Within r2SCAN+rVV10, atomic nitrogen at the coherent boundary between (111)-oriented Cu and two-layer h-BN (one impurity atom per 0.66 nm², near-coincidence match of 1:1 surface cells, in-plane rotation 0°, misfit accommodated by straining BN 0.7% and 0.7%) (remark: not checked against measurements; an idealized interface, with no sites tried inside the BN; includes a transfer of charge that parted faces wouldn't have) is found to have a ΔEFS of an interstitial solute, bulk Cu site to BN fracture surface (negative if bound) of 2.79 eV.